At the PBE level, a nanosheet of GeSe shows an IP of 4.53 eV.